| Compound | Symmetry | Case | Functional | Remark | E<sub>vac</sub> − E<sub>CBM</sub> [eV] | measured |
|---|---|---|---|---|---|---|
| HfTiS2Se2 | Pm | sheet, 2 layers | rev-vdW-DF2 | doubtful | 5.75 | - |
| K4HfCS6 | Imm2 | (010) surface, 5.7 Å film | HSE06@PBE | - | 1.76 | - |
| α-Sn | Fd-3m, #227 | (001) facet, 13.1 Å layer with hydrogen surface passivation | PBEsol | - | 4.35 | - |
| As2Se3 | C2/m | sheet, 1 layer | PW91 | - | 4.39 | - |
| beta-Ga<sub>2</sub>Se<sub>3</sub> | - | (010) facet, slab thickness = 18.0 Å | r²SCAN+D3(BJ) | - | 4.12 | - |
| TiPBr | - | two-dimensional crystal | PBEsol | doubtful | 4.00 | - |
| SiO<sub>2</sub> | Cc, #9 | (010) facet, slab thickness = 13.2 Å | HSE06@PBE | - | 4.41 | SiO2 (phase not stated): electron affinity = 0.9 eV |
| GeTe | - | two-dimensional crystal | r2SCAN | - | 3.40 | - |
| ScYN<sub>2</sub> | P4/mmm, #123 | (110) facet, slab thickness = 9.4 Å | PBE | - | 3.03 | - |
| rucklidgeite (Bi<sub>2</sub>PbTe<sub>4</sub>) | - | two-dimensional crystal, thickness 1 layer | rev-vdW-DF2 | - | 4.57 | - |
| NbTaMgO<sub>6</sub> | P4<sub>2</sub>nm, #102 | (100) facet, slab thickness = 7.2 Å | PBE | - | 5.14 | - |
| SnPbSSe | R3m, #160 | (11-20) facet, slab thickness = 8.5 Å | PBE0@PBE | - | 3.00 | - |
| rock-salt ZnO | Fm-3m, #225 | (110) facet, slab thickness = 12.1 Å | PBEsol+D3(BJ) | - | 4.78 | ZnO (wurtzite, P63mc): electron affinity = 4.35 eV |
| orthorhombic SnS | Pnma, #62 | (010) facet, slab thickness = 8.1 Å | LDA | - | 4.28 | SnS (Pnma): electron affinity = 3.65 eV (single crystal, 300 K, XPS and IPES) |
| Pb2SnSeTe2 | Imm2 | (100) surface, 4.4 Å film | PBEsol | - | 3.62 | - |
| GaAlPSb | R3m | (11-20) surface, 6.2 Å film | HSE06@PBE | - | 4.65 | - |